Relaxed structures from a DFT study of SiH3CH3 adsorbed on Si-terminated Mo3Si(110) precovered with 17.0 O per nm²

They can include metastable forms and reference structures, such as a clean host or a free molecule. Learned potentials proposed many of the starting structures, and made any amorphous part.

A slab (CH6Mo48O23Si25), relaxed in rev-vdW-DF2 with the first 32 atoms held:
103
Lattice="11.9807 0 0 -3.9936 11.2955 0 0 0 25" pbc="T T F"
Si 5.99 0 6
Si 9.984 1.412 6
Si 1.997 2.824 6
Si 5.99 4.236 6
Si -1.997 5.648 6
Si 1.997 7.06 6
Si 5.99 8.472 6
Si -1.997 9.884 6
Mo 0.499 0.706 6.865
Mo 3.494 0.706 6.865
Mo -0.499 3.53 6.865
Mo 8.486 3.53 6.865
Mo 4.493 6.354 6.865
Mo 7.488 6.354 6.865
Mo 0.499 9.178 6.865
Mo 3.494 9.178 6.865
Mo 7.987 0.706 7.729
Mo 5.99 2.118 7.729
Mo 3.994 3.53 7.729
Mo 1.997 4.942 7.729
Mo 0 6.354 7.729
Mo -1.997 7.766 7.729
Mo 7.987 9.178 7.729
Mo 5.99 10.589 7.729
Mo 1.498 2.118 8.594
Mo 10.483 2.118 8.594
Mo 6.489 4.942 8.594
Mo 9.485 4.942 8.594
Mo 2.496 7.766 8.594
Mo 5.491 7.766 8.594
Mo -1.498 10.589 8.594
Mo 1.498 10.589 8.594
Si 11.945 0.041 9.444
Si 7.99 2.781 9.369
Si 0.023 4.217 9.449
Si 7.958 7.106 9.445
Si -0.004 8.414 9.431
Si 4.001 9.836 9.436
Si 4.011 1.468 9.454
Si 4.018 5.649 9.5
Mo 9.418 0.645 10.322
Mo -1.459 6.393 10.334
Mo -2.519 9.142 10.28
Mo 6.507 0.757 10.372
Mo 2.528 3.585 10.412
Mo 1.49 6.332 10.435
Mo 6.52 9.225 10.381
Mo 5.452 3.455 10.476
Mo 8.01 4.97 10.917
Mo 1.985 0.694 11.049
Mo 1.976 9.17 10.998
Mo -0.031 10.547 10.984
Mo 9.975 3.526 11.184
Mo 0.022 2.142 11.298
Mo 6.061 6.426 11.397
Mo 4.024 7.702 11.383
O 6.876 3.604 12.045
Mo 8.681 7.664 12.026
Mo 4.285 10.43 12.04
Mo 0.356 4.904 12.119
Mo -0.697 7.9 12.12
Mo 7.608 10.755 12.117
Mo 4.372 1.743 12.177
Mo 3.616 5.007 12.164
Mo 7.015 1.587 12.676
O 8.873 2.531 12.748
Si 9.62 1.074 12.917
O 2.581 9.657 12.902
O 1.386 0.155 13.026
O 0.897 3.079 13.036
O -1.425 4.252 13.064
O 3.202 6.855 13.139
Si 6.368 8.813 13.108
O 11.198 1.265 13.186
Si 9.21 5.227 13.189
O 5.465 5.355 13.156
Si 1.565 6.967 13.174
O 6.967 7.297 13.187
O 4.751 8.739 13.186
Si -1.391 10.376 13.215
O -2.125 8.922 13.319
Si 1.038 10.13 13.409
O 5.55 0.491 13.484
O -2.124 6.683 13.494
Si 6.549 4.227 13.626
O 8.389 0.342 13.798
O 3.24 1.756 13.816
Si 2.301 3.046 13.846
O 0.816 8.313 13.801
O 0.832 5.688 13.887
O 3.143 4.39 14.005
O 7.141 9.949 13.956
O 6.064 2.827 14.22
O 7.981 4.789 14.219
O -0.289 10.428 14.438
H 1.659 2.917 15.392
H 1.508 0.568 15.925
H 4.448 1.649 16.04
Si 2.03 1.829 16.499
C 3.833 1.944 16.9
H 4.101 2.967 17.199
H 1.123 2.381 17.544
H 4.046 1.27 17.745

A slab (CH6Mo48O23Si25), relaxed in rev-vdW-DF2 with the first 32 atoms held:
103
Lattice="11.9807 0 0 -3.9936 11.2955 0 0 0 25" pbc="T T F"
Si 5.99 0 6
Si 9.984 1.412 6
Si 1.997 2.824 6
Si 5.99 4.236 6
Si -1.997 5.648 6
Si 1.997 7.06 6
Si 5.99 8.472 6
Si -1.997 9.884 6
Mo 0.499 0.706 6.865
Mo 3.494 0.706 6.865
Mo -0.499 3.53 6.865
Mo 8.486 3.53 6.865
Mo 4.493 6.354 6.865
Mo 7.488 6.354 6.865
Mo 0.499 9.178 6.865
Mo 3.494 9.178 6.865
Mo 7.987 0.706 7.729
Mo 5.99 2.118 7.729
Mo 3.994 3.53 7.729
Mo 1.997 4.942 7.729
Mo 0 6.354 7.729
Mo -1.997 7.766 7.729
Mo 7.987 9.178 7.729
Mo 5.99 10.589 7.729
Mo 1.498 2.118 8.594
Mo 10.483 2.118 8.594
Mo 6.489 4.942 8.594
Mo 9.485 4.942 8.594
Mo 2.496 7.766 8.594
Mo 5.491 7.766 8.594
Mo -1.498 10.589 8.594
Mo 1.498 10.589 8.594
Si 3.968 1.451 9.445
Si 7.981 2.765 9.431
Si 0.002 4.189 9.432
Si 3.96 5.687 9.437
Si 0.003 8.427 9.375
Si 8.007 7.124 9.463
Si 4.026 9.864 9.453
Si -3.968 11.291 9.495
Mo 6.529 0.743 10.335
Mo 5.463 3.494 10.276
Mo 1.434 6.285 10.312
Mo 9.48 0.685 10.436
Mo 2.525 3.571 10.373
Mo -1.476 6.413 10.37
Mo 6.522 9.226 10.447
Mo -2.518 9.108 10.499
Mo 0.009 10.611 10.924
Mo 9.956 3.529 10.996
Mo 7.951 4.903 10.978
Mo 5.968 6.339 11.044
Mo 1.98 9.177 11.179
Mo 3.999 7.793 11.321
Mo 2.065 0.78 11.389
Mo 0.035 2.065 11.353
Mo 4.686 2.013 12.022
Mo 0.29 4.783 12.027
Mo 7.286 2.271 12.115
Mo 3.61 5.097 12.107
O -1.133 9.296 12.091
Mo 4.334 10.553 12.13
Mo 8.374 7.342 12.198
Mo 7.608 10.7 12.183
Mo -0.973 7.269 12.679
O 0.885 8.187 12.734
O -1.413 4.01 12.893
Si 1.621 6.723 12.9
O 5.366 5.804 13.013
O 11.179 1.235 13.139
Si 2.374 3.158 13.094
O 4.791 8.722 13.09
O 2.554 9.912 13.053
O -2.539 11.028 13.146
Si 9.539 1.336 13.157
O 2.974 1.644 13.188
O 0.758 3.091 13.165
Si 6.588 4.746 13.239
O 3.2 6.89 13.168
Si 1.208 10.88 13.192
O 5.862 3.284 13.311
Si 6.413 8.698 13.27
Si 9.027 4.479 13.42
O 5.851 1.042 13.491
O 9.549 6.128 13.473
Si -1.492 9.905 13.746
O 8.8 2.68 13.8
O 0.388 6 13.781
O 7.219 7.411 13.818
O 8.795 0.067 13.874
O 3.144 4.294 13.942
O 7.077 10.019 13.95
O -1.935 8.416 14.173
O 0.001 10.43 14.227
O 7.703 4.785 14.438
H 0.434 1.707 15.315
H -2.06 10.381 15.487
H 1.994 2.039 16.129
C 1.006 1.566 16.242
Si -2.81 11.05 16.633
H 7.886 10.314 16.739
H 0.478 2.079 17.06
H -1.935 10.784 17.808

A slab (CH6Mo48O23Si25), relaxed in rev-vdW-DF2 with the first 32 atoms held:
103
Lattice="11.9807 0 0 -3.9936 11.2955 0 0 0 25" pbc="T T F"
Si 5.99 0 6
Si 9.984 1.412 6
Si 1.997 2.824 6
Si 5.99 4.236 6
Si -1.997 5.648 6
Si 1.997 7.06 6
Si 5.99 8.472 6
Si -1.997 9.884 6
Mo 0.499 0.706 6.865
Mo 3.494 0.706 6.865
Mo -0.499 3.53 6.865
Mo 8.486 3.53 6.865
Mo 4.493 6.354 6.865
Mo 7.488 6.354 6.865
Mo 0.499 9.178 6.865
Mo 3.494 9.178 6.865
Mo 7.987 0.706 7.729
Mo 5.99 2.118 7.729
Mo 3.994 3.53 7.729
Mo 1.997 4.942 7.729
Mo 0 6.354 7.729
Mo -1.997 7.766 7.729
Mo 7.987 9.178 7.729
Mo 5.99 10.589 7.729
Mo 1.498 2.118 8.594
Mo 10.483 2.118 8.594
Mo 6.489 4.942 8.594
Mo 9.485 4.942 8.594
Mo 2.496 7.766 8.594
Mo 5.491 7.766 8.594
Mo -1.498 10.589 8.594
Mo 1.498 10.589 8.594
Si 3.997 1.365 9.438
Si 7.948 2.862 9.443
Si 3.997 5.599 9.374
Si 3.969 9.928 9.444
Si 7.986 11.239 9.437
Si 0.017 4.291 9.461
Si 8.019 7.033 9.452
Si 0.039 8.465 9.489
Mo 9.463 0.672 10.281
Mo 5.42 3.46 10.325
Mo 6.532 9.218 10.336
Mo 6.521 0.744 10.376
Mo 2.512 3.583 10.378
Mo -1.45 6.406 10.445
Mo -2.502 9.144 10.391
Mo 1.469 6.279 10.476
Mo 4.006 7.798 10.916
Mo 1.969 0.705 11.015
Mo -0.039 2.074 10.994
Mo 9.958 3.519 11.046
Mo 5.973 6.351 11.184
Mo 7.995 4.968 11.332
Mo 0.015 10.546 11.282
Mo 2.073 9.255 11.385
Mo 4.262 1.954 12.046
Mo 4.708 10.504 12.034
Mo 7.602 2.275 12.113
O 2.868 6.451 12.057
Mo 8.316 7.755 12.083
Mo 7.32 10.694 12.119
Mo 0.382 4.529 12.196
Mo -0.391 7.902 12.167
Mo 3.022 4.435 12.694
O 4.877 5.366 12.758
O 2.546 1.198 12.934
Si 5.611 3.898 12.91
O 9.36 2.982 13.019
O 6.543 7.096 13.039
O -0.948 9.735 13.039
Si 6.348 0.332 13.072
O 8.776 5.915 13.079
O 4.733 0.227 13.17
Si 10.573 1.914 13.24
O 7.19 4.065 13.183
Si 5.205 8.072 13.185
O 1.451 8.203 13.184
O 2.979 10.123 13.171
O 9.873 0.45 13.338
Si -1.584 5.916 13.259
Si 1.015 1.732 13.407
O 1.562 3.357 13.52
O 5.878 9.515 13.496
Si 2.548 7.077 13.639
O 4.391 3.167 13.809
O -0.76 4.642 13.815
Si -2.367 9.797 13.821
O 7.109 1.463 13.941
O 8.685 8.509 13.93
O -3.23 11.17 13.859
O -0.956 7.253 13.951
O 2.118 5.669 14.248
O 3.979 7.655 14.221
O -0.298 2.004 14.449
H 3.672 1.253 15.337
H -1.802 9.806 15.403
H 0.608 9.621 15.58
C 3.405 0.815 16.308
Si -0.546 10.259 16.252
H 2.416 1.181 16.622
H 4.144 1.167 17.046
H -0.929 9.584 17.52

A slab (CH6Mo48O23Si25), relaxed in rev-vdW-DF2 with the first 32 atoms held:
103
Lattice="11.9807 0 0 -3.9936 11.2955 0 0 0 25" pbc="T T F"
Si 5.99 0 6
Si 9.984 1.412 6
Si 1.997 2.824 6
Si 5.99 4.236 6
Si -1.997 5.648 6
Si 1.997 7.06 6
Si 5.99 8.472 6
Si -1.997 9.884 6
Mo 0.499 0.706 6.865
Mo 3.494 0.706 6.865
Mo -0.499 3.53 6.865
Mo 8.486 3.53 6.865
Mo 4.493 6.354 6.865
Mo 7.488 6.354 6.865
Mo 0.499 9.178 6.865
Mo 3.494 9.178 6.865
Mo 7.987 0.706 7.729
Mo 5.99 2.118 7.729
Mo 3.994 3.53 7.729
Mo 1.997 4.942 7.729
Mo 0 6.354 7.729
Mo -1.997 7.766 7.729
Mo 7.987 9.178 7.729
Mo 5.99 10.59 7.729
Mo 1.498 2.118 8.594
Mo 10.483 2.118 8.594
Mo 6.49 4.942 8.594
Mo 9.485 4.942 8.594
Mo 2.496 7.766 8.594
Mo 5.491 7.766 8.594
Mo -1.498 10.59 8.594
Mo 1.498 10.59 8.594
Si 4.033 1.399 9.419
Si 8 2.856 9.446
Si 0.013 4.297 9.447
Si 3.999 5.595 9.438
Si -0.02 8.509 9.442
Si 4.023 9.934 9.435
Si 7.984 11.255 9.356
Si 7.942 7.061 9.482
Mo 2.498 3.553 10.298
Mo 1.466 6.3 10.334
Mo 9.524 0.653 10.391
Mo 6.622 0.764 10.374
Mo 5.452 3.478 10.396
Mo -1.497 6.374 10.361
Mo 6.485 9.273 10.45
Mo -2.588 9.173 10.453
Mo 0.05 2.168 10.927
Mo 4.01 7.691 10.976
Mo 2.051 0.684 11.115
Mo 10.044 3.553 11.073
Mo 2.121 9.183 11.21
Mo 0.102 10.679 11.207
Mo 8.014 4.897 11.334
Mo 5.878 6.199 11.342
Mo -0.277 7.845 11.974
O 10.954 0.737 12.138
Mo 4.319 1.985 12.12
Mo 7.818 2.245 12.089
Mo 3.218 4.951 12.085
Mo 8.227 7.528 12.055
Mo 0.601 4.899 12.211
O -2.77 10.49 12.362
Mo 4.907 10.971 12.646
Mo 7.289 10.025 12.685
O -0.575 9.682 12.844
Si 6.361 0.276 12.891
O 3.125 10.079 12.94
O 9.703 2.837 13.035
O 1.427 8.421 13.031
O 2.547 1.309 13.071
Si 1.294 2.387 13.125
Si 5.7 3.857 13.075
O 8.87 5.845 13.131
O 6.53 7.039 13.124
O 4.783 0.228 13.184
O 7.322 3.954 13.2
O 4.962 5.304 13.172
Si 2.728 7.423 13.221
Si -1.51 6.073 13.305
Si 5.142 7.977 13.28
Si -2.028 9.184 13.434
O 1.988 3.8 13.473
O 2.006 6.004 13.485
Si 10.656 1.647 13.616
O 7.427 1.126 13.807
O 8.405 8.701 13.817
O 5.775 9.375 13.84
O 4.897 2.74 13.925
O -1.254 7.647 13.941
O -0.571 4.963 13.955
O 9.878 0.436 14.314
O 0.144 1.95 14.258
O 3.905 7.66 14.361
H -1.899 10.103 14.843
H 3.672 1.423 15.476
H 0.383 9.731 15.604
Si -0.879 10.374 16.035
C 3.122 0.912 16.278
H 2.099 1.31 16.335
H -1.58 9.596 17.09
H 3.625 1.125 17.236

A slab (Mo48O23Si24), relaxed in rev-vdW-DF2 with the first 32 atoms held:
95
Lattice="11.9807 0 0 -3.9936 11.2955 0 0 0 25" pbc="T T F"
Si 5.99 0 6
Si 9.984 1.412 6
Si 1.997 2.824 6
Si 5.99 4.236 6
Si -1.997 5.648 6
Si 1.997 7.06 6
Si 5.99 8.472 6
Si -1.997 9.884 6
Mo 0.499 0.706 6.865
Mo 3.494 0.706 6.865
Mo -0.499 3.53 6.865
Mo 8.486 3.53 6.865
Mo 4.493 6.354 6.865
Mo 7.488 6.354 6.865
Mo 0.499 9.178 6.865
Mo 3.494 9.178 6.865
Mo 7.987 0.706 7.729
Mo 5.99 2.118 7.729
Mo 3.994 3.53 7.729
Mo 1.997 4.942 7.729
Mo 0 6.354 7.729
Mo -1.997 7.766 7.729
Mo 7.987 9.178 7.729
Mo 5.99 10.589 7.729
Mo 1.498 2.118 8.594
Mo 10.483 2.118 8.594
Mo 6.489 4.942 8.594
Mo 9.485 4.942 8.594
Mo 2.496 7.766 8.594
Mo 5.491 7.766 8.594
Mo -1.498 10.589 8.594
Mo 1.498 10.589 8.594
Si 11.945 0.039 9.437
Si 7.992 2.779 9.371
Si 7.96 7.102 9.445
Si -0.006 8.412 9.431
Si 3.996 9.837 9.434
Si 4.011 1.473 9.458
Si 0.032 4.215 9.455
Si 4.018 5.644 9.497
Mo 9.418 0.641 10.319
Mo -1.455 6.39 10.335
Mo -2.524 9.142 10.275
Mo 6.514 0.762 10.367
Mo 1.495 6.332 10.439
Mo 6.516 9.219 10.373
Mo 5.459 3.458 10.48
Mo 2.532 3.581 10.451
Mo 8.008 4.969 10.915
Mo 1.975 0.691 11.041
Mo 1.969 9.175 10.997
Mo -0.034 10.549 10.978
Mo 9.967 3.526 11.188
Mo 0.005 2.144 11.325
Mo 6.057 6.429 11.396
Mo 4.032 7.709 11.365
O 6.871 3.615 12.049
Mo 8.68 7.663 12.02
Mo 4.282 10.431 12.035
Mo 0.341 4.907 12.133
Mo -0.698 7.919 12.115
Mo 7.602 10.742 12.106
Mo 4.383 1.685 12.191
Mo 3.621 5.05 12.194
Mo 7.018 1.594 12.688
O 8.874 2.534 12.754
Si 9.611 1.071 12.919
O 2.577 9.658 12.893
O 1.374 0.159 13.008
O 0.797 3.073 13.089
O -1.442 4.268 13.058
O 3.195 6.878 13.142
Si 6.364 8.805 13.112
O 11.192 1.239 13.171
Si 9.199 5.242 13.2
O 5.463 5.359 13.177
Si 1.556 6.982 13.174
O 6.965 7.293 13.179
O 4.748 8.739 13.175
Si -1.399 10.397 13.242
Si 2.42 3.044 13.268
O -2.126 8.937 13.304
Si 1.04 10.125 13.429
O 5.559 0.482 13.486
O -2.129 6.699 13.49
Si 6.547 4.228 13.642
O 8.382 0.337 13.796
O 3.235 1.759 13.809
O 0.811 8.327 13.803
O 3.083 4.365 13.946
O 0.807 5.711 13.877
O 7.145 9.943 13.942
O 6.094 2.81 14.216
O 7.975 4.802 14.224
O -0.287 10.433 14.441
